We ran r2SCAN with semicore states on an O atom (bonded to 1 In and 2 Ga at 1.84 to 2.35 Å) in non-crystalline In–Ga–Zn oxide with [In]:[Ga]:[Zn] = 1:3:2 (melt-quench model no. 7, without defects) (remark: such values missed their lab check; a learned potential made the glass) and found that its electric quadrupole coupling constant C_Q of the O-17 nucleus is 5.98 MHz.